Computed values

the reaction Ru(dmpd)2* → Ru(dmpd)* + dmpd* on Ru(10-15) precovered with 5.9 O per nm² (1.69 nm² cell, dmpd: 2,4-dimethylpentadienyl) was studied in r2SCAN+rVV10//rev-vdW-DF2 (remark: the same calculation in rev-vdW-DF2 missed its lab check on clean surfaces' barriers; the layer rearranges into a higher form than its reference, and a lower one may exist; the search may have missed a lower arrangement of the layer; only an estimate, as no saddle converged; it binds differently on the clean surface; DFT didn't follow the whole path; the clean surface's value is doubtful), where its change in transition-state energy from the clean surface, with both energies relative to the gas equals 2.41 eV.
Within r2SCAN+rVV10//rev-vdW-DF2, the surface reaction CH3CH(CH3)OH* → CH3C(CH3)OH* + H* on the (111) face of iridium at an initial methylcyclopentadienyl (MeCp) coverage of 1.9 nm⁻² (A = 1.61 nm²) (remark: the same calculation in rev-vdW-DF2 missed its lab check on clean surfaces' barriers; it binds differently on the clean surface; the clean surface's cell may differ in width) is found to have a change in transition-state energy from the clean surface, with both energies relative to the gas of 0.15 eV.
Within optB88-vdW//rev-vdW-DF2, the elementary step H2* → 2H* on Mo(321) in the presence of 1.8 C6H6* per nm² (A = 1.67 nm²) (remark: the same calculation in rev-vdW-DF2 missed its lab check on clean surfaces' barriers; the clean surface's cell may differ in width) is found to have a change in transition-state energy from the clean surface, with both energies relative to the gas of 0.12 eV.
Within RPBE//rev-vdW-DF2, the reaction Si2H6* → 2 SiH3* on Co/Si-terminated CoSi(100) precovered with 13.7 Si per nm² (1.17 nm² cell) (remark: it binds differently on the clean surface) is found to have a change in transition-state energy from the clean surface, with both energies relative to the gas of 2.13 eV.
the reaction Rh(acac)(cod)* → Rh(cyclo[CH2CH2CHCHCH2CHCHCH])(acac)* + H* on Rh(111) precovered with 23.5 B per nm² (1.57 nm² cell, acac: acetylacetonate, cod: 1,5-cyclooctadiene) was studied in optB88-vdW//rev-vdW-DF2 (remark: the same calculation in rev-vdW-DF2 missed its lab check on clean surfaces' barriers; the layer has a lower arrangement that the search missed; the surface itself rearranges; the search may have missed a lower arrangement of the layer; it binds differently on the clean surface), where its change in transition-state energy from the clean surface, with both energies relative to the gas equals 0.95 eV.
the reaction Al(CH3)3* → Al(CH3)2* + CH3* on Al-terminated RuAl(100) precovered with 3.1 (Cp) per nm² (A = 1.61 nm²) was studied in rev-vdW-DF2 (remark: this method missed its lab check on clean surfaces' barriers; the barrier may be far too high, as the path may not begin at the reactant's lowest pose; it binds differently on the clean surface; the clean surface's cell may differ in width), where its change in transition-state energy from the clean surface, with both energies relative to the gas equals 1.48 eV.
Within r2SCAN+rVV10//rev-vdW-DF2, SiH3N(CH3)2(ads) → N(CH3)2(ads) + SiH3(ads) on Si-terminated TiSi2(111) (C54 phase) precovered with 5.9×10¹⁴ I atoms/cm² (A = 1.36 nm²) (remark: the same calculation in rev-vdW-DF2 missed its lab check on clean surfaces' barriers; the layer has a lower arrangement that the search missed; the surface itself rearranges; it binds differently on the clean surface; the clean surface's value is doubtful) is found to have a change in transition-state energy from the clean surface, with both energies relative to the gas of 0.84 eV.
Within RPBE//rev-vdW-DF2, the reaction Co(iPr-amd)2* → Co(CH3CH(CH3)NC(CH2)NCH(CH3)CH3)(iPr-amd)* + H* on Si-terminated CoSi2(111) precovered with 2.0 N(CH3)2 per nm² (1.49 nm² cell, iPr-amd: N,N'-diisopropylacetamidinate) (remark: the clean surface was searched harder than the layer; may be bound too weakly, as this method favours another spin; it binds differently on the clean surface) is found to have a change in transition-state energy from the clean surface, with both energies relative to the gas of 1.12 eV.